Calculated properties

With DFT-HSE06, we obtain for MgNb2C [Cm] a calculated E_gap of 0.0 eV. With TPSS, we obtain for the trigonal Al2BP2As (11-20) surface [P3m1] (film 9.2 angstroms in thickness) an electron affinity of 4.5 eV. Calculations on a neutral vacant Ge site (3-fold site) in monoclinic Zr3Ni2Ge4 [C2/m] (relative to the pure elements, supercell of 27 atoms) with DFT-r2SCAN yield an E_f of 2.6 eV. With MS-B86bl, we obtain for orthorhombic NbMo2TiSe8 [Pmm2] a density of states within about 0.4 eV of the Fermi energy of 0.557 states/eV per atom. With DFT-r2SCAN, we obtain for tetragonal Pt14CrMo [P4/mmm] an a of 5.530 Å and a lattice parameter c of 7.927 Å. With vdW-DF3-opt2, we obtain for the orthorhombic Bi2SnBa (1 1 0) surface [Cmcm] (film 9.0 angstroms in thickness) a WF of 3.0 eV. With HSE06+D3(BJ), we obtain for a neutral Pt-on-Hf antisite (next to 6 S) in Hf2PtS4Se2 [P3m1] (36-atom cell) a calculated max. energy gap near EF of 0.901 eV and a calculated energy gap between occupied and unoccupied states of 0.901 eV. With DFT (LDA), we obtain for a two-dimensional (2D) nanosheet of triclinic TeSeF [P-1] (number of layers: 2) (remark: doubtful) a WF of 5.7 eV. Calculations on a neutral Cu interstitial in KNiIrCl6 [P312] (27-atom cell) with DFT-PBEsol yield a net spin magnetisation per cell of 5 μ_B and a highest spin moment of any atom of 1.270 μ_B. With PBEsol+SOC, we obtain for monoclinic MnCoS3 [P21/m] a net spin moment of 0.5 μ_B/atom. With DFT-r2SCAN, we obtain for a neutral S antisite on the Al site in orthorhombic AlRbS2 [Ama2] (48-site supercell) a mean outward relaxation of the nearest neighbours around the defect of 0.065 Å and a largest atomic shift in the host crystal of 1.381 Å. With DFT-HSE06, we obtain for tetragonal InAlPt2Pd4 [I4/mmm] a ΔEf of -0.7 eV/atom. Calculations on a two-dimensional (2D) nanosheet of monoclinic Sn3V2Se10 [C2/m] (number of layers: 2) with DFT-r2SCAN yield a density of states within about 0.2 eV of the Fermi energy of 0.312 states/eV per atom, a DOS spin polarization near EF of 64.37 % and a highest spin moment of any atom of 1.483 μ_B. With DFT-r2SCAN, we obtain for a neutral vacant Ge site (site 3 of 3) in tetragonal ZnCu3Ca2Ge4 [P-4m2] (relative to the pure elements, supercell of 30 atoms) an E_f of 2.1 eV. With DFT-PBEsol, we obtain for the rhombohedral Ni5Pt3 (11-20) surface [R3m] (film 6.6 angstroms in thickness) a surface energy γ of 2.3 J m-2. With DFT-HSE06, we obtain for the cubic AlRhIrMg (1 1 0) surface [F-43m] (film 10.7 angstroms in thickness) (remark: doubtful) a density of states within about 0.2 eV of the Fermi energy of 0.309 states/eV per atom.